First-principles data

- Si(001)-(2×1):H with non-rebonded SB steps, reaction Si3H8(g) + H* → SiH3* + Si2H6(g) (exchange with a surface group; the molecule's Si atom gives one of its own H atoms to the leaving group, and takes the surface's) at a surface Si atom at a step's edge, in-plane supercell area 4.73 nm²: HSE06-D3(BJ)//r²SCAN+rVV10 (remark: not checked against measurements) reactant adsorption energy (negative if bound) -0.53 eV, ΔE_rxn from the separated reactants to the separated products -0.19 eV, product-complex energy relative to the separated reactants (products adsorbed, not yet desorbed) -0.57 eV, desorption energy of the gaseous product 0.38 eV